At the DD-PBE0 on HSE06 geometries level, a rhodium interstitial (Rh_i) in monoclinic HfO2 (charge +2, spin 1/2, about Ci symmetry, nucleus: O with 1 Rh at 2.00 Å and 3 Hf at 2.13 to 2.21 Å, 2.0 Å from the atom with the most spin, mean of 2 alike) shows a ¹⁷O Fermi contact term of -3.24 MHz, an axial component of the ¹⁷O hyperfine tensor, (A∥ − A_iso)/2 of -3.24 MHz, a ¹⁷O quadrupole coupling constant of -4.59 MHz and a net unpaired spin inside the atomic Voronoi polyhedron of 0.011 electrons.
At the PBEsol on HSE06 geometries level, the boron-fluorine pair (B_Mg–F_O) in MgO (charge -1, spin 1/2, about Cs symmetry, nucleus: O with 5 Mg at 1.95 to 2.06 Å, 2.56 Å from the atom with the most spin, mean of 2 alike) shows a ¹⁷O Fermi contact term of -23.3 MHz, an axial component of the ¹⁷O hyperfine tensor, (A∥ − A_iso)/2 of -2.76 MHz, a ¹⁷O quadrupole coupling constant of 1.20 MHz and a net unpaired spin inside the atomic Voronoi polyhedron of 0.024 electrons.